{"compound": "crystalline BP (F-43m) containing 3.12 C_P impurities per hundred P sites (1.3×10²¹ cm⁻³)", "system": "without spin-orbit coupling, periodic arrangement of neutral dopant atoms, undoped bulk r2SCAN cell dimensions", "method": "HSE06 on r2SCAN geometries", "remark": "not checked against measurements", "v_doped/v_undoped (band velocity at the Fermi surface, supercell folding corrected)": 1, "band-unfolding weight on the Fermi surface [%]": 98, "C-projected weight of the band at EF [%]": 2.3, "projected weight of the undoped band on the atom to be replaced, at the Fermi surface [%]": 1.8}
{"compound": "AlAs (F-43m) with Si on 1.56% of the As sites (3.4×10²⁰ cm⁻³)", "system": "periodic array of neutral dopants, at the undoped r2SCAN lattice, no spin-orbit coupling", "method": "r2SCAN", "remark": "not checked against measurements; its carriers are neither clearly free nor bound", "v/v0 of the valence band, unfolded, at the energy one hole per dopant would reach": 0.85, "retained spectral weight of the unfolded valence band at the energy corresponding to one hole per dopant [%]": 66, "atom-projected Si fraction of the valence band at EF for a hole density equal to the dopant density [%]": 10, "pristine-crystal projected weight of the VB on the substituted atom at the level one hole per dopant would reach [%]": 1.3}
{"compound": "Si (Fd-3m) with O on 0.781% of the Si sites (3.9×10²⁰ cm⁻³)", "system": "periodic array of neutral dopants, at the undoped r2SCAN lattice, site symmetry mm2, no spin-orbit coupling", "method": "LAK on r2SCAN geometries", "remark": "not checked against measurements", "conduction band velocity renormalization v/v_undoped at the nominal Fermi level for one electron per dopant (corrected for Brillouin-zone folding)": 0.97, "spectral weight of the unfolded conduction band at the hypothetical EF for n = N_dopant [%]": 92, "fraction of conduction-band weight on oxygen at the level one electron per dopant would fill to [%]": 0.5, "percentage contribution of the replaced atom to the undoped conduction band, at the level it would fill to if each dopant gave one electron [%]": 0.8}
{"compound": "Sn-doped InAs (F-43m, 2.8×10²⁰ cm⁻³, 1.56% of As sites substituted)", "system": "neutral dopants in a periodic supercell, lattice constants fixed at the undoped r2SCAN+rVV10 values, without SOC", "method": "TASK on r2SCAN geometries", "remark": "not checked against measurements; its carriers are neither clearly free nor bound", "v/v0 of the valence band, unfolded, at the energy one hole per dopant would reach": 0.82, "retained spectral weight of the unfolded valence band at the energy corresponding to one hole per dopant [%]": 56, "atom-projected Sn fraction of the valence band at EF for a hole density equal to the dopant density [%]": 15, "pristine-crystal projected weight of the VB on the substituted atom at the level one hole per dopant would reach [%]": 1.2}